First-principles data

Formula & Space group & System & Theory & Remark & Result \\
\hline
one Fe atom on suspended single-layer 1H-WSe₂ with one O substituting for Se on the upper side & - & - & rev-vdW-DF2 on r2SCAN+rVV10 geometries & the same calculation in r2SCAN+rVV10 missed its lab check & binding energy (at its deepest site, against the free atom, positive if bound) 1.47 eV; energy relative to the free atom (at the transition state for passing through) -0.49 eV; energy relative to an adatom on the pristine sheet (at its deepest site) 0.06 eV; energy relative to an adatom on the pristine sheet (at the transition state for passing through) 1.04 eV \\
Cu & No. 225 & interstitial O paired with Ir substituting for Cu, separated by 4.07 Å, 1 host atom adjacent to both, 6 Cu around O, 108-site supercell & PBEsol on rescaled r2SCAN geometries & not checked against measurements & binding energy (positive if they attract) -0.010 eV \\
Sr adatom on a free-standing 1H-MoTe₂ monolayer with a V_Te2 column vacancy (top and bottom Te of the same column missing) & - & - & rev-vdW-DF2 on r2SCAN+rVV10 geometries & the same calculation in r2SCAN+rVV10 missed its lab check & binding energy (at its deepest site, against the free atom, positive if bound) 3.34 eV; energy relative to the free atom (at the transition state for passing through) -1.12 eV; energy relative to an adatom on the pristine sheet (at its deepest site) -2.41 eV; energy relative to an adatom on the pristine sheet (at the transition state for passing through) -0.19 eV \\
one F atom on free-standing graphene with a trivacancy & - & - & RPBE-D3(0) on r2SCAN+rVV10 geometries & barely checked against measurements & binding energy (at its deepest site, against the free atom, positive if bound) 4.82 eV; energy relative to ½ F2 (at its deepest site) -3.85 eV; energy relative to an adatom on the pristine sheet (at its deepest site) -3.29 eV \\
one Se atom on suspended graphene with a hexagonal hexavacancy whose 6 edge carbons are substituted with O & - & - & RPBE-D3(0) on r2SCAN+rVV10 geometries & barely checked against measurements & binding energy (at its deepest site, against the free atom, positive if bound) 1.07 eV \\
Ru & P63/mmc & Cu-F pair (Cu on Ru's site and F off-centre on a vacant Ru site), 96-site supercell, 3.57 Å apart, on lattice sites 4.27 Å apart, sharing 3 host neighbours, F beside 3 Ru & r2SCAN & this method missed its lab check on indium's pairs in Cu and Ag; may include binding to the vacancy beside F & binding energy (positive if they attract) 0.031 eV \\
isolated Re atom on defective free-standing ML 1H-WSe₂ (one V_Se, upper Se sublayer) & - & - & HSE06+rVV10 on r2SCAN+rVV10 geometries & the same calculation in r2SCAN+rVV10 missed its lab check & binding energy (at its deepest site, against the free atom, positive if bound) 4.83 eV; energy relative to the free atom (at the transition state for passing through) -2.33 eV; energy relative to an adatom on the pristine sheet (at its deepest site) -4.28 eV; energy relative to an adatom on the pristine sheet (at the transition state for passing through) -1.78 eV \\
Sc adatom on a free-standing 1T-HfS₂ monolayer containing a single top-layer S vacancy & - & - & rev-vdW-DF2 on r2SCAN+rVV10 geometries & the same calculation in r2SCAN+rVV10 missed its lab check; a site away from the opening is lower & binding energy (at its deepest site, against the free atom, positive if bound) 4.21 eV; energy relative to an adatom on the pristine sheet (at its deepest site) 0.20 eV \\
single Cs adatom on suspended monolayer 1H (trigonal prismatic) MoS₂ with one Mo site occupied by Re & - & - & HSE06+rVV10 on r2SCAN+rVV10 geometries & the same calculation in r2SCAN+rVV10 missed its lab check & binding energy (at its deepest site, against the free atom, positive if bound) 2.21 eV; energy relative to the free atom (at the transition state for passing through) 10.46 eV; energy relative to an adatom on the pristine sheet (at its deepest site) -0.03 eV; energy relative to an adatom on the pristine sheet (at the transition state for passing through) 12.64 eV \\
one Ca atom on free-standing monolayer 1H-WSe2 with a vacancy of one W and all its six Se neighbours & - & - & HSE06+rVV10 on r2SCAN+rVV10 geometries & the same calculation in r2SCAN+rVV10 missed its lab check; the empty opening is metastable & binding energy (at its deepest site, against the free atom, positive if bound) 5.39 eV; energy relative to the free atom (at the transition state for passing through) -5.31 eV; energy relative to an adatom on the pristine sheet (at its deepest site) -4.64 eV; energy relative to an adatom on the pristine sheet (at the transition state for passing through) -4.56 eV \\
Co & No. 225 & interstitial O paired with Ru substituting for Co, 108-site supercell, pair separation 2.03 Å, 4 common host neighbors, O coordinated by 5 Co & RPBE on rescaled r2SCAN geometries & not checked against measurements & binding energy (positive if they attract) -0.195 eV \\
single Nb atom on freestanding 1T-ZrS₂ monolayer with two S vacancies at nearest sites on opposite faces & - & - & HSE06+rVV10 on r2SCAN+rVV10 geometries & the same calculation in r2SCAN+rVV10 missed its lab check; includes a lasting relaxation of the sheet; the empty opening is metastable & binding energy (at its deepest site, against the free atom, positive if bound) 5.47 eV; energy relative to the free atom (at the transition state for passing through) -3.89 eV; energy relative to an adatom on the pristine sheet (at its deepest site) -0.46 eV; energy relative to an adatom on the pristine sheet (at the transition state for passing through) 1.12 eV \\
one Si atom on free-standing monolayer h-BN with a 21.8° tilt boundary of pentagons and heptagons, with B-B bonds & - & the relaxed defect's two sides differ, and one is called the upper & HSE06-D3(BJ) on r2SCAN+rVV10 geometries & barely checked against measurements & binding energy (at its deepest site, against the free atom, positive if bound) 1.45 eV; energy relative to an adatom on the pristine sheet (at its deepest site) -0.67 eV \\
one S atom on free-standing monolayer h-BN with a 21.8° tilt boundary of pentagons and heptagons, with B-B bonds & - & the relaxed defect's two sides differ, and one is called the upper & r2SCAN+rVV10 & barely checked against measurements; a lower site may be missing & binding energy (at its deepest site, against the free atom, positive if bound) 3.54 eV; energy relative to an adatom on the pristine sheet (at its deepest site) -2.79 eV \\
Rh & Fm-3m & Ti-C pair (Ti on Rh's site and interstitial C), 108-site supercell, 2.19 Å apart, sharing 4 host neighbours, C beside 5 Rh & PBEsol on rescaled r2SCAN geometries & not checked against measurements & binding energy (positive if they attract) -0.038 eV \\
Na single atom on defective free-standing 1H-MoSe₂ monolayer with a seven-atom vacancy (1 Mo + its 6 Se neighbours) & - & - & RPBE on r2SCAN+rVV10 geometries & the same calculation in r2SCAN+rVV10 missed its lab check; the empty opening is metastable & binding energy (at its deepest site, against the free atom, positive if bound) 2.80 eV; energy relative to the free atom (at the transition state for passing through) -2.42 eV; energy relative to an adatom on the pristine sheet (at its deepest site) -2.26 eV; energy relative to an adatom on the pristine sheet (at the transition state for passing through) -1.88 eV \\
one O atom on free-standing graphene with a divacancy whose 4 rim atoms are replaced by O & - & - & HSE06-D3(BJ) on r2SCAN+rVV10 geometries & barely checked against measurements; a lower site may be missing & binding energy (at its deepest site, against the free atom, positive if bound) 3.38 eV; energy relative to ½ O2 (at its deepest site) -0.70 eV; energy relative to an adatom on the pristine sheet (at its deepest site) -1.78 eV \\
CuAl₂ & No. 140 & interstitial O paired with Mn substituting for Cu, θ phase, supercell of 96 sites, pair separation 3.12 Å, 2 common host neighbours, O coordinated by 4 Al & r2SCAN & not checked against measurements; the functionals find different magnetic states & binding energy (positive if they attract) -0.063 eV \\
Al & No. 225 & Mn_Al–Mn_Al defect pair, 108-site supercell, 2.86 Å apart on lattice sites 2.82 Å apart, 4 shared host neighbours, parallel moments & PBEsol on rescaled r2SCAN geometries & the same calculation in r2SCAN missed its lab check on indium's pairs in Cu and Ag; may not be converged with the k-mesh & binding energy (positive if they attract) -0.007 eV \\